MS-B86bl predicts that Se$_{2}$TeZr (space group Pm) (remark: doubtful: it includes the strain energy of another functional's geometry) has a formation energy of -0.92 eV per atom.

PBEsol gives Cd$_{3}$PbS$_{2}$Se$_{2}$ (space group P1) (P1 chemical order, 50% hetero-pairs) a formation energy of -0.51 eV per atom.

SevenNet-l3i5 (machine-learned potential) predicts that titanium tantalum sulfide (Ti$_{2}$TaS$_{6}$) (space group C2/m) (remark: doubtful: it includes the strain energy of another functional's geometry) has a formation energy of -1.21 eV per atom.

SOGGA11 gives N$_{2}$OSe$_{3}$ (space group Cc) (remark: doubtful: it includes the strain energy of another functional's geometry) a formation energy of 0.74 eV per atom.

PBEsol gives BaP2HfO6 (space group R-3) a formation energy of -2.67 eV per atom.

r²SCAN predicts that Be$_{3}$Hg$_{2}$SSe$_{4}$ (space group R3m) has a formation energy of -0.57 eV per atom.

vdW-DF3-opt1 predicts that ordered Hf$_{0.8}$Zr$_{0.2}$Ag (space group P4/mmm) has a formation energy of 0.00 eV per atom.

MACE-MPA-0 (machine-learned potential) gives IrCo$_{3}$ intermetallic (space group P$\bar{6}$m2) (remark: not the ground state) a formation energy of 0.05 eV per atom.

HSE06 gives Cd$_{2}$Pb$_{4}$Se$_{5}$Te (space group P$\bar{3}$m1) a formation energy of -0.57 eV per atom.

HSE06 gives Pb$_{3}$S$_{3}$Sn$_{2}$Te$_{2}$ (space group R3m) (remark: doubtful: it includes the strain energy of another functional's geometry) a formation energy of -0.41 eV per atom.

Experimentally, AsCu3S4 (phase not stated) has a formation enthalpy of -172.2 kJ/mol, or -0.2231 eV/atom (298 K, EMF). HSE06 predicts that AsCu$_{3}$S$_{4}$ (space group Pc) (remark: doubtful: it includes the strain energy of another functional's geometry) has a formation energy of -0.13 eV per atom.

LAK predicts that ordered Si$_{0.5}$Ge$_{0.375}$Sn$_{0.125}$ (space group Cmm2) (remark: doubtful: it includes the strain energy of another functional's geometry) has a formation energy of 0.11 eV per atom.

MS2 predicts that Rh$_{3}$Al$_{4}$ intermetallic (space group R$\bar{3}$m) (remark: doubtful: it includes the strain energy of another functional's geometry) has a formation energy of -0.90 eV per atom.

rSCAN predicts that CoN (cobalt mononitride) (space group P6$_{3}$mc) (remark: doubtful: it includes the strain energy of another functional's geometry) has a formation energy of 0.19 eV per atom.

SevenNet-l3i5 (machine-learned potential) gives iron cobalt boride (FeCoB$_{2}$) (space group Pmc2$_{1}$) a formation energy of -0.41 eV per atom.

PET-OMat-S (machine-learned potential) predicts that GeSiTaV$_{2}$Zr (space group Pm) has a formation energy of -0.61 eV per atom.

Experimentally, SrO (NaCl type, Fm-3m) has a formation enthalpy of -592 kJ/mol (298 K). optB88-vdW gives SrO (strontium monoxide) (space group P6$_{3}$/mmc) a formation energy of -3.13 eV per atom.

WC gives copper mercury germanide (Cu$_{9}$Hg$_{2}$Ge) (space group P4/mmm) a formation energy of -0.01 eV per atom.

SevenNet-0 (machine-learned potential) predicts that VNi (space group Amm2) has a formation energy of -0.16 eV per atom.

AM05 gives Cd$_{2}$SnO$_{4}$ (dicadmium stannate) (space group Fddd) (remark: doubtful: it includes the strain energy of another functional's geometry) a formation energy of -1.14 eV per atom.

HSE06 predicts that potassium aluminum hydride (K$_{2}$AlH$_{5}$) (space group P4/mmm) has a formation energy of -0.26 eV per atom.

PBEsol gives aluminum gallium tantalum oxide (AlGaTa$_{2}$O$_{8}$) (space group Cm) a formation energy of -2.77 eV per atom.

SOGGA predicts that gold sulfide (Au$_{4}$S$_{3}$) (space group I4$_{1}$/amd) (remark: doubtful: it includes the strain energy of another functional's geometry) has a formation energy of 0.09 eV per atom.

HSE06 predicts that CdNa$_{2}$S$_{3}$SeSi (space group P2) has a formation energy of -0.95 eV per atom.

r²SCAN predicts that calcium molybdenum oxide (CaMo$_{2}$O$_{5}$) (space group Pmmn) has a formation energy of -2.22 eV per atom.

vdW-DF-cx gives NiZn$_{2}$In intermetallic (space group P6$_{3}$/mmc) (remark: doubtful: it includes the strain energy of another functional's geometry) a formation energy of -0.07 eV per atom.

LDA predicts that AlGaHgSe$_{3}$Te (space group P1) (remark: doubtful: it includes the strain energy of another functional's geometry) has a formation energy of -0.48 eV per atom.

WC gives Na2ZnSnCl6 (space group R3) a formation energy of -1.58 eV per atom.

r²SCAN predicts that Rh$_{2}$CoPtAl$_{4}$ intermetallic (space group R$\bar{3}$m) (remark: doubtful) has a formation energy of -0.97 eV per atom.

HSE06 gives Mg3S2Te (space group Immm) (remark: doubtful: it includes the strain energy of another functional's geometry) a formation energy of -1.29 eV per atom.

rev-vdW-DF2 gives WMo2Se4Te2 (space group P3m1) a formation energy of -0.46 eV per atom.

mBEEF predicts that Sn3Ni2 (space group P-3m1) (remark: doubtful: it includes the strain energy of another functional's geometry) has a formation energy of -0.10 eV per atom.